a-HfO2 (6.7 OH/nm²), reaction [C2H5O]* + HfI4 → I* + [C2H5O]HfI3 at a full inhibitor layer of ethanol (bound by EtOH + OH* → C2H5O* + H2O; 5.9 per nm²), supercell area of 1.19 nm² / rev-vdW-DF2//r2SCAN+rVV10 (remark: not checked against measurements; in the adsorbed product the ligand only bridges to the surface; one patch of a glass that a learned potential made) / energy change of reaction from isolated reactants to adsorbed products: -0.06 eV
interstitial H in amorphous In-Ga oxide (In:Ga = 1:2), 180-atom sample no. 1 / r²SCAN (remark: a learned potential made the glass; the activation energy is too high, to judge by measurements) / long-range migration barrier from the lowest-energy site, charge state +1: 1.41 eV
a-Si3N4 with 4.3 NH2/nm² and 4.3 NH/nm², reaction N-H* + Ru(tmm)(CO)3 → N-Ru(CO)3(tmm·H)* (Ru(tmm)(CO)3 = tricarbonyl(trimethylenemethane)ruthenium) at a full inhibitor layer of HCOOH (bound by HCOOH + NH2* → CHO2* + NH3; 4.3 per nm²), less one molecule per cell,, 1.16 nm² surface unit cell, gas-phase pressure of 10 Pa / transition-state theory on rev-vdW-DF2//r2SCAN+rVV10 (remark: not checked against measurements; from a constrained structure, not a true saddle; its edge-sharing tetrahedra may be unusually reactive; one patch of a glass that a learned potential made; the slab has a lower form; the true top may be higher; with estimated vibrations) / log10 of the forward rate constant from the adsorbed state (s⁻¹) at 250 °C: -0.2
a-In–Ga–Zn–O with cation ratio In:Ga:Zn = 2:1:1, In atom (bonded to 5 O; to 6 O without the defect; 3.91 Å from the defect) at an O vacancy holding one H (charge +1; as H on metal; the missing O was bonded to 2 Ga and 1 Zn; nearest metals Ga at 1.9 Å, Zn at 1.9 Å, Ga at 2.4 Å, Ga at 2.4 Å and Ga at 3.4 Å) / HSE06 on r2SCAN geometries (remark: such values missed their lab check, which had only other elements; a learned potential made the glass) / C_Q (e²qQ/h) of ¹¹⁵In: 310 MHz
the CsCl-type NiAl(110) / one sheet of 2H-TaS2 / CsCl-type NiAl(110) junction, listed from the bottom up, matched at 4:5:4 surface cells, strained by up to 1.4%, each crystal's close-packed rows turned from the last one's by 25° then 25°, taking the sheet's zigzag rows / vdW-DF-cx (remark: the same calculation in r2SCAN missed its lab check; an idealized interface) / work of adhesion (between the 2H-TaS2 and the upper NiAl): 1.39 J/m²
a-In–Ga–Zn–O with cation ratio In:Ga:Zn = 1:3:2, O atom (bonded to 3 Ga; 2.53 Å from the defect) at interstitial H (charge -1; as a hydroxyl; nearest metals Zn at 2.3 Å, Ga at 2.4 Å, Ga at 2.4 Å, In at 2.8 Å and In at 3.2 Å) / r²SCAN (remark: not checked against measurements; a learned potential made the glass; metals trap two of the electrons, and in HSE06 such forms are almost never as stable as charge +1; includes a lasting rearrangement of the glass; without the cell's charged background, about 0.2 eV higher per unit of positive charge; with the core hole its sign may differ) / O 1s binding energy shift in the initial-state approximation, relative to the O mean in the pristine film: 0.47 eV / initial-state O 1s core-level shift (CLS) from the same atom's binding energy in the pristine structure: -0.07 eV
gaseous iPrCpH, name: 1-isopropylcyclopentadiene / ωB97X-D3(BJ) / Hirshfeld charge per CH3 group: 0.01 e / algebraically smallest Hirshfeld charge of an individual CH moiety: -0.03 e / most positive CH group charge (Hirshfeld): 0.01 e / charge from Hirshfeld population analysis on the C atom with no H attached: -0.01 e / sum of Hirshfeld atomic charges in the CH2 group: 0.05 e
reaction Ru(CH3C(O)CHC(CH2)O)(acac)2* → Ru(acac)2* + CH3C(O)CHC(CH2)O* on Ru(0001) precovered with 15.7 Si per nm², 1.59 nm² cell, acac: acetylacetonate / harmonic transition-state theory on rev-vdW-DF2 (remark: this method missed its lab check on clean surfaces' barriers; the search may have missed a lower arrangement of the layer) / log10 of the forward rate constant in s⁻¹ at 200 °C: 8.5 / log10 of the forward rate constant in s⁻¹ at 300 °C: 9.3 / log10 of the forward rate constant in s⁻¹ at 400 °C: 9.8 / log10 of the reverse rate coefficient in s⁻¹ per surface site at 300 °C, for unit coverages of the reacting species: -11.9
(110) surface of NiAl with 9.7 terrace F per nm², etch step *NiF + *F → NiF2(g) (the Ni is an adatom, and takes F from the terrace), cell area 0.92 nm² / rev-vdW-DF2//r2SCAN+rVV10 (remark: not checked against measurements; its electronic state is in doubt; other bonds change too; the open-shell product is less sure) / E_des(product): 3.73 eV
fluorine incorporated at one Si lattice site 0.4 Å beneath the TaSi2(10-12) surface (Si-terminated), fluorine relaxes away from the ideal site / BEEF-vdW on rescaled rev-vdW-DF2 geometries (remark: the same calculation in rev-vdW-DF2 missed its lab check on pure metals) / energy to replace one silicon atom with fluorine, referred to gaseous HF less half a molecule of H2 and to solid silicon: -0.75 eV / energy change on moving the impurity to this site from an equivalent site 4.2 Å below the surface: -3.93 eV
CoF + Cl channel of gas-phase CoFCl dissociation / B2GP-PLYP-D3(BJ)//ωB97X-D3(BJ) (remark: not checked against measurements; a ground state's spin is unsure) / 0 K bond dissociation energy: 4.46 eV
MoOI2* → MoI2* + O* on the Si-terminated Mo3Si(110) surface / r2SCAN+rVV10//rev-vdW-DF2 (remark: the same calculation in rev-vdW-DF2 missed its lab check; the saddle has no imaginary mode on a rigid slab) / barrier height from the adsorbed reactant to the transition state: 0.91 eV
zinc-blende AlP (F-43m), Ni on Al's site / HSE06 (remark: this method missed its lab check on levels) / zero-phonon line for electron capture in charge state 0: 1.50 eV / relaxation energy for electron capture in charge state 0: 0.24 eV / mean phonon energy ħω for electron capture at q = 0: 40 meV / lower bound on the HR factor for electron capture at charge 0: 5.9 / classical energy barrier to non-radiative electron capture by the defect in charge state 0: 1.69 eV / photoluminescence peak energy for radiative recombination of a conduction-band electron with the defect in charge state 0: 1.27 eV
the Σ81 (778)[1-10] symmetric tilt grain boundary in bcc Mo / PBEsol (remark: not checked against measurements) / ideal work of separation: 4.69 J/m²
gaseous SiMe2(NCO), name: (isocyanato)dimethylsilicon / PBE0-D3(BJ)//ωB97X-D3(BJ) (remark: not checked against measurements) / VIE: 7.72 eV / adiabatic ionization energy: 6.57 eV / VEA: 0.71 eV / adiabatic electron affinity: 1.37 eV / anion VDE: 2.05 eV
cubic diamond (C), Sb interstitial defect (Sb_i), in the energetically most favorable arrangement on its migration route / r²SCAN (remark: a rival form or path lies close; this method missed its lab check) / lowest principal elastic dipole moment at charge 0 (positive sign: defect expands the lattice): 62.4 eV / P_2 (q = 0), elastic dipole tensor eigenvalue with P_1 ≤ P_2 ≤ P_3 (positive for expansion): 66.1 eV / largest principal value of the elastic dipole tensor in charge state 0 (positive for lattice expansion): 114.3 eV
o-Hf0.5Zr0.5O2 (Pca2₁, polar), biaxially strained (+2%) (101) film, one Hf16Zr16O64 special quasi-random supercell, monodomain state, direction 1 the long axis and direction 3 the polar axis, with P measured from fluorite / r²SCAN (remark: not checked against measurements) / piezoelectric stress constant e33: -1.59 C/m² / piezoelectric stress constant e31: -2.89 C/m² / piezoelectric stress constant e32: -1.86 C/m² / piezoelectric stress constant e15: -0.41 C/m² / piezoelectric stress constant e24: 0.71 C/m²
gaseous TaF2⁻, triplet, anion of: tantalum difluoride / r2SCAN-D4//ωB97X-D3(BJ) (remark: the singlet is spin-contaminated, so the true gap is probably about twice this; a ground state's spin is unsure) / relative electronic energy of the singlet (triplet = 0): -0.10 eV
non-crystalline In-Ga oxide of metal composition In:Ga = 3:1, Ga atom (bonded to 4 O; 2.97 Å from the defect) at interstitial H (charge -1; as a hydroxyl; nearest metals In at 2.6 Å, In at 2.8 Å, In at 2.8 Å, In at 2.9 Å and Ga at 3.0 Å) / LAK on r2SCAN geometries (remark: such values missed their lab check; a learned potential made the glass; the structure isn't a minimum in HSE06; it may ionize in a larger cell; metals trap two of the electrons, and in HSE06 such forms are almost never as stable as charge +1; includes a lasting rearrangement of the glass) / gallium-71 quadrupolar coupling C_Q: 15.0 MHz
aqueous-phase scission of the silicon–germanium bond in SiF3-GeH3 (a molecular model for SiGe) by the HF2⁻ ion, 3 extra explicit H2O, [etchant] = 1 M, associative pathway / PBE0-D3(BJ)/SMD//B3LYP-D4 (remark: this method missed its lab check; the change with temperature is unreliable; ωB97M-V's barriers for Ge and SiGe are far above those from measured etch rates) / per-bond log10 TST rate (rate in s⁻¹) for 1 M etchant at T = 80 °C: 5.9
the gas-phase reaction SiMe3(OiPr) → SiMe3(OH) + propene / transition-state theory on PBE0-D3(BJ) (remark: not checked against measurements) / lg(k∞/s⁻¹) at T = 200 °C: -14.2 / lg(k∞/s⁻¹) at T = 300 °C: -9.3 / lg(k∞/s⁻¹) at T = 400 °C: -5.8
reaction SiF3(SH)(g) + e⁻ → SiF3⁺(g) + SH⁻(g) + e⁻ / ωB97M-V//ωB97X-D3(BJ) (remark: not checked against measurements) / thermochemical threshold at 0 K: 10.94 eV
zinc blende CdS (F-43m), As interstitial defect (As_i) / HSE06 (remark: a lower state may be missing; the guest may have taken a host atom's site; this method missed its lab check) / trap level E_t − E_v (3+/+): 0.75 eV / trap depth E_c − E_t (3+/+): 1.36 eV / trap level E_t − E_v (0/-): 1.97 eV / trap depth E_c − E_t (0/-): 0.13 eV
amorphous TaC with one added Mg atom, geometry-optimized from the largest cavities, site average / r²SCAN (remark: not checked against measurements; a learned potential made the glass; the glass settled further at some sites) / solution energy referenced to bulk Mg: -0.64 eV